Calculated properties

Q: What does r²SCAN give for orthorhombic ordered Ga0.75Al0.25N (Amm2, orthorhombic) (under uniaxial strain of +1.5% in the [001] direction)?
A: The d_max from Al to its first coordination shell is 1.908 Å and the average Poisson strain is -0.517 %.

Q: What does r2SCAN+rVV10 give for orthorhombic AlB2Ga2N5 (Imm2, orthorhombic)?
A: The d_max from Al to its first coordination shell is 1.878 Å.

Task: estimate the r²SCAN result for Al3InS6 (Cm) (+1% biaxial strain in the (001) plane).
Answer: d_max from Al to its first coordination shell 2.329 Å and strain along the (001) plane normal -0.430 %

Task: estimate the r²SCAN result for V3Zn6Al2Ga (C2/m) (-2.25% biaxial strain in the (001) plane).
Answer: d_max from Al to its first coordination shell 2.697 Å and strain along the (001) plane normal 1.207 %

Task: estimate the r²SCAN result for monoclinic ordered Ga0.5Al0.25In0.25As0.75Sb0.25 (Cm, monoclinic) (under biaxial strain of +2% in the (100) plane).
Answer: d_max from Al to its first coordination shell 2.632 Å and strain along the (100) plane normal -0.944 %

Task: estimate the r2SCAN+rVV10 result for AlB2N3 (Cm) (-1% uniaxial strain along [100]).
Answer: d_max from Al to its first coordination shell 1.910 Å and average Poisson strain 0.069 %

Q: What does PBEsol give for orthorhombic Al4NiPdRu4 (Amm2, orthorhombic) (under uniaxial strain of -1% in the [001] direction)?
A: The d_max from Al to its first coordination shell is 2.565 Å and the average Poisson strain is 0.403 %.

Q: What does HSE06 give for orthorhombic AlNbO4 (Cmmm, orthorhombic) (under biaxial strain of +1% in the (100) plane)?
A: The d_max from Al to its first coordination shell is 1.978 Å and the strain along the (100) plane normal is -0.198 %.

Q: What does r²SCAN give for AlBNP (Pmc21) (+1.5% biaxial strain in the (100) plane)?
A: The d_max from Al to its first coordination shell is 1.915 Å and the strain along the (100) plane normal is -0.727 %.

Q: What does r²SCAN give for monoclinic ordered In0.5Al0.25Ga0.25P0.75As0.25 (Cm, monoclinic) (under biaxial strain of -1% in the (010) plane)?
A: The d_max from Al to its first coordination shell is 2.438 Å and the strain along the (010) plane normal is 0.658 %.

Q: What does r²SCAN give for orthorhombic AlAs2B2P (Imm2, orthorhombic) (under uniaxial strain of +1.2% in the [010] direction)?
A: The d_max from Al to its first coordination shell is 2.444 Å and the average Poisson strain is -0.223 %.

Q: What does r²SCAN give for orthorhombic ordered AlP0.8As0.2 (Imm2, orthorhombic) (P = 4 GPa)?
A: The d_max from Al to its first coordination shell is 2.412 Å and the dilatation ΔV/V is -4.087 %.

Task: estimate the r²SCAN result for monoclinic Al2Te3 (Cc, monoclinic) (P = 2 GPa).
Answer: d_max from Al to its first coordination shell 2.656 Å and dilatation ΔV/V -6.050 %

Task: estimate the r²SCAN result for θ-Al2O3 (C2/m, monoclinic) (under uniaxial strain of -1.5% in the [010] direction).
Answer: d_max from Al to its first coordination shell 1.981 Å and average Poisson strain 0.329 %

Q: What does r²SCAN give for monoclinic Al4GeO8 (C2/m, monoclinic) (under uniaxial strain of -2% in the [100] direction)?
A: The d_max from Al to its first coordination shell is 1.982 Å and the average Poisson strain is 0.502 %.

Task: estimate the r²SCAN result for orthorhombic Al6As5P (C222, orthorhombic).
Answer: d_max from Al to its first coordination shell 2.458 Å

Task: estimate the r²SCAN result for GaAl3P2As2 (Pmm2) (at 4.5 GPa).
Answer: d_max from Al to its first coordination shell 2.403 Å and dilatation ΔV/V -4.780 %

Task: estimate the PBEsol result for monoclinic ordered In0.5Al0.5S0.5Te0.5 (Pm, monoclinic) (under biaxial strain of +1% in the (001) plane).
Answer: d_max from Al to its first coordination shell 2.717 Å and strain along the (001) plane normal -0.455 %

Task: estimate the HSE06 result for In2GaAlP3Sb (Cm) (+2% biaxial strain in the (001) plane).
Answer: d_max from Al to its first coordination shell 2.625 Å and strain along the (001) plane normal -1.997 %

Q: What does r²SCAN give for orthorhombic Al2GaP3 (Imm2, orthorhombic) (under uniaxial strain of +2% in the [100] direction)?
A: The d_max from Al to its first coordination shell is 2.381 Å and the average Poisson strain is -0.480 %.

Task: estimate the r²SCAN result for orthorhombic ordered In0.25Al0.75N (Amm2, orthorhombic) (under uniaxial strain of -0.8% in the [100] direction).
Answer: d_max from Al to its first coordination shell 1.977 Å and average Poisson strain 0.200 %

Task: estimate the r²SCAN result for Al2PSb (Pmc21) (-0.5% biaxial strain in the (001) plane).
Answer: d_max from Al to its first coordination shell 2.659 Å and strain along the (001) plane normal 0.225 %

Task: estimate the r²SCAN result for orthorhombic Al6AsP5 (C222, orthorhombic).
Answer: d_max from Al to its first coordination shell 2.433 Å

Q: What does HSE06 give for monoclinic ordered In0.5Ga0.25Al0.25P (Pm, monoclinic) (under uniaxial strain of -1% in the [010] direction)?
A: The d_max from Al to its first coordination shell is 2.430 Å and the average Poisson strain is 0.252 %.

Task: estimate the r²SCAN result for orthorhombic Al2B3N5 (Imm2, orthorhombic) (under biaxial strain of -2% in the (001) plane).
Answer: d_max from Al to its first coordination shell 1.861 Å and strain along the (001) plane normal 1.317 %

Task: estimate the r²SCAN result for Ga2Al3O8 (C2/m) (-2% biaxial strain in the (010) plane).
Answer: d_max from Al to its first coordination shell 1.953 Å and strain along the (010) plane normal 1.347 %

Q: What does r²SCAN give for orthorhombic AlCo5Ta2 (C222, orthorhombic) (under uniaxial strain of +2.4% in the [100] direction)?
A: The d_max from Al to its first coordination shell is 2.750 Å and the average Poisson strain is -0.563 %.

Q: What does HSE06 give for monoclinic ordered In0.25Al0.75P0.5Sb0.5 (Cm, monoclinic) (under biaxial strain of +1% in the (001) plane)?
A: The d_max from Al to its first coordination shell is 2.689 Å and the strain along the (001) plane normal is -0.798 %.